Simulation summary

HgMg4ZnS4Se2 in Cm, Bi substituting for S (site 1 of 4), 1 in 8
functional: DFT (LDA)
remark: doubtful: the moment doesn't fit the electron count, so bands are partly filled on this k-mesh
net spin moment of the cell: 0.900 μB
largest spin moment on one atom: 0.479 μB

Ga<sub>2</sub>BAsSb<sub>2</sub> in Imm2, No. 44
functional: PBE+D3(BJ)
density of states within about 0.2 eV of the Fermi level: 0.078 states/eV per atom

ordered Cs<sub>0.5</sub>Rb<sub>0.5</sub>Cl in P-3m1, No. 164, (10-10) facet, t<sub>film</sub> = 12.0 Å
functional: HSE06@PBE
calculated band gap: 5.80 eV

CSi<sub>2</sub> in C2/m, No. 12
functional: DFT (LDA)
calculated band gap: 0.00 eV

Sc<sub>2</sub>AlInN<sub>4</sub> (scandium aluminum indium nitride) in Pmmm, No. 47
functional: DFT (PBE)
volume: 11.3 Å³/atom

intermetallic Na<sub>2</sub>CdPb in F-43m, No. 216
functional: r2SCAN+SOC
density of states within about 0.2 eV of the Fermi level: 0.126 states/eV per atom

Mg<sub>3</sub>SSe<sub>2</sub> in P3m1, No. 156, (11-20) facet, t<sub>film</sub> = 6.2 Å
functional: DFT (PBEsol)
ionization energy: 5.97 eV

Sr<sub>2</sub>HfZrO<sub>6</sub> (strontium hafnium zirconium oxide) in I4/m, No. 87, (100) facet, t<sub>film</sub> = 11.5 Å
functional: optB88-vdW
calculated smallest direct gap: 3.863 eV

GaInAsSb in R3m, No. 160, (11-20) facet, t<sub>film</sub> = 6.6 Å
functional: DFT (PBE)
electron affinity: 4.56 eV

Na2ClBr in R-3m, (11-20) surface, 15.9 Å film
functional: PBE+D4
remark: doubtful: it includes the strain energy of another functional's geometry
surface energy: 0.42 J/m2

ScFeGe in P31m, neutral Ge vacancy (next to 6 Fe and 3 Sc), 27-atom cell, from the pure elements
functional: PET-OMat-S (machine-learned potential)
formation energy: 2.64 eV

CaNi<sub>4</sub>PbSi<sub>2</sub> (calcium nickel lead silicide) in P-6m2, No. 187
functional: DFT (PBEsol)
density of states within about 0.4 eV of the Fermi level: 0.590 states/eV per atom